double perovskite strontium yttrium tantalate, antisite strontium on the yttrium sublattice (SrY) by HSE06 hybrid DFT -> (+/0) thermodynamic transition level above the valence band edge 0.72 eV, (+/0) thermodynamic transition level below the conduction band edge 4.75 eV, (0/-) thermodynamic transition level above the valence band edge 0.75 eV, (0/-) thermodynamic transition level below the conduction band edge 4.72 eV
TbCu4Au(110) surface in F-43m, a half layer of Cu termination above TbCu2Au by r2SCAN meta-GGA -> surface formation energy 1.65 J m-2
InAlO3 in P63/mmc, interstitial aluminum (Al_i) by r2SCAN with HSE06 band edges (remark: further charges may be stable) -> no. of unpaired electrons for defect charge +3 0.00, no. of unpaired electrons for defect charge +2 1, no. of unpaired electrons for defect charge +1 0.00
BiScS3 in P21/m, lead dopant on a bismuth site (PbBi), in the growth environment that most promotes this defect by r2SCAN+rVV10 with HSE06 band edges (remark: further charges may be stable) -> formation energy with the Fermi level at midgap 0.22 eV
rutile tin dioxide, hydrogen interstitial defect complexed with a nitrogen dopant on an oxygen site (H_i–N_O) by HSE06 hybrid DFT -> net magnetic moment of the defect with charge +2 0 Bohr magnetons, net magnetic moment of the defect with charge +1 1 Bohr magnetons, net magnetic moment of the defect with charge 0 0 Bohr magnetons
Cs3Y2Br9(11-20) surface in R-3c, 2 Br termination above 2 Cs, from the bulk band edges by r2SCAN+rVV10 -> E_vac − E_VBM 6.29 eV
RhPSe in P213, Br on Se's site by DD-RSH-CAM (remark: further charges may be stable) -> (+/0) thermodynamic transition level above the valence band edge 1.64 eV, (+/0) thermodynamic transition level below the conduction band edge 0.02 eV
FePt2(131) surface in Cmcm, FePt2 termination above FePt2 by r2SCAN meta-GGA -> surface formation energy 1.76 J m-2
Sr(GdxY1−x)2O4 (x = 0.375) in Pnma, random substitutional alloy by r2SCAN meta-GGA -> average magnitude of the local Gd spin moment (atomic spheres) 6.84 Bohr magnetons
Zr2S(010) surface in Pnnm, S (out of ZrS) termination above a half layer of Zr, Zr (out of ZrS), S, Zr, Zr2S, Zr, Zr, Zr2S, Zr, S, ZrS, 2 Zr, ZrS and S by r2SCAN meta-GGA -> surface formation energy 1.49 J m-2
Y2Mo2O7 in I41/a, single Mo ↔ Y site swap, charge: 0 by r2SCAN+U -> energy cost of swapping two nearby atoms 2.08 eV
Ruddlesden-Popper SrLa2Al2O7 in I4/mmm, magnesium dopant on a lanthanum site (MgLa), in the growth environment that most promotes this defect by r2SCAN with HSE06 band edges (remark: further charges may be stable) -> formation energy with the Fermi level at midgap 1.34 eV
Sr2ZnO3(001) surface in Pnma, Zn termination above O, from the bulk band edges by HSE06 hybrid DFT -> electron affinity (EA) 1.47 eV
SRO (SrRuO3) in I4/mcm, Ta at infinite dilution by r2SCAN meta-GGA (remark: it replaces Ru) -> heat of solution ΔH_sol at the solubility limit -0.01 eV, volume change 4.2 Å³ per solute atom
ZnCrFeO4 in Fd-3m, random substitutional alloy by HSE06 hybrid DFT -> calculated bandgap energy 3.01 eV
silicon diselenide (SiSe2) in I4/mcm, fluorine dopant on a selenium site (FSe) by HSE06 hybrid DFT -> (+/0) thermodynamic transition level above the valence band edge 0.70 eV, (+/0) thermodynamic transition level below the conduction band edge 1.80 eV, (0/-) thermodynamic transition level above the valence band edge 1.80 eV, (0/-) thermodynamic transition level below the conduction band edge 0.71 eV
ordered InTe0.5Se0.5(0001) surface in P-6m2, Se termination above In, from the bulk band edges by r2SCAN+rVV10 -> electron affinity (EA) 4.84 eV
Te2SO7(110) surface in Pmn21, 2 O termination above O, from the bulk band edges by HSE06 hybrid DFT -> electron affinity (EA) 3.35 eV
CdGaSbSe in R3m, lithium dopant on a cadmium site (LiCd), in the growth environment that most promotes this defect by r2SCAN+rVV10 with HSE06 band edges -> formation energy E_f of the defect with charge 0 for a Fermi level at the top of the valence band 0.79 eV, formation energy E_f of the defect with charge -1 for a Fermi level at the top of the valence band 0.82 eV
SrIn4(112) surface in I4/mmm, In termination above SrIn2 by r2SCAN meta-GGA -> work function φ 3.75 eV
Th2O(PO4)2 in Cmce, interstitial H, in the growth that favours it most by r2SCAN with HSE06 band edges -> formation energy with the Fermi level at midgap 0.75 eV
Na3Sn2ClF6 in R-3c, F vacancy by HSE06 hybrid DFT -> (+/0) thermodynamic transition level above the valence band edge 3.27 eV, (+/0) thermodynamic transition level below the conduction band edge 0.96 eV, (0/-) thermodynamic transition level above the valence band edge 3.49 eV, (0/-) thermodynamic transition level below the conduction band edge 0.75 eV
ordered W0.5Mo0.5Se2 in Cmm2, nickel dopant on a tungsten site (NiW), in the growth environment that most promotes this defect by r2SCAN+rVV10 with HSE06 band edges (remark: further charges may be stable) -> formation energy with the Fermi level at midgap 2.19 eV
BaZnBi2(101) surface in I4/mmm, Bi termination above Zn by r2SCAN+rVV10 -> work function φ 3.32 eV